Calculated properties

Si2N2O (Cmc2_1), substitutional C on the N site neighboring a N-on-O antisite, charge +2
functional: DFT-r2SCAN
remark: such values missed their lab check; the frozen core may make Si's shifts 10 to 20% too large
initial-state shift in Si 2p core-electron binding energy (ΔCEBE) from its perfect-crystal value, for a single atom 1.7 Å from the defect center: 1.45 eV
initial-state Si 2p core-level binding-energy shift relative to the perfect crystal (single atom 2.4 Å from the defect center, lower value of the 2 inequivalent sites at that distance): 1.44 eV
Si 2p BE shift vs. defect-free bulk in the initial-state approximation (single atom 2.4 Å from the defect centre, higher-valued of 2 environments at this distance): 1.52 eV
initial-state shift in Si 2p core-electron binding energy (ΔCEBE) from its perfect-crystal value, for a single atom 3.4 Å from the defect center: 2.42 eV
initial-state shift in Si 2p core-electron binding energy (ΔCEBE) from its perfect-crystal value, for a single atom 3.6 Å from the defect center: 1.09 eV
initial-state shift in Si 2p core-electron binding energy (ΔCEBE) from its perfect-crystal value, for a single atom 3.8 Å from the defect center: 1.48 eV

4H-SiC, substitutional Cl on the C site neighboring a Si-on-C antisite, 4H polytype, charge +1, on the C site with 4 Si at 1.88 to 1.90 Å and the C site with 4 Si at 1.89 Å
functional: DFT-r2SCAN
remark: such values missed their lab check; the frozen core may make Si's shifts 10 to 20% too large
initial-state shift in Si 2p core-electron binding energy (ΔCEBE) from its perfect-crystal value, for a single atom 1.5 Å from the defect center: 0.74 eV
initial-state shift in Si 2p core-electron binding energy (ΔCEBE) from its perfect-crystal value, for a single atom 1.6 Å from the defect center: -2.19 eV
initial-state shift in Si 2p core-electron binding energy (ΔCEBE) from its perfect-crystal value, for a single atom 2.6 Å from the defect center: -0.26 eV
initial-state Si 2p core-level shift (CLS) in binding energy vs. pristine bulk, mean over 2 atoms 2.7 Å from the defect centre: -0.20 eV
initial-state Si 2p core-level shift (CLS) in binding energy vs. pristine bulk, mean over 2 atoms 3.4 Å from the defect centre: 1.30 eV
initial-state shift in Si 2p core-electron binding energy (ΔCEBE) from its perfect-crystal value, for a single atom 3.6 Å from the defect center: -0.05 eV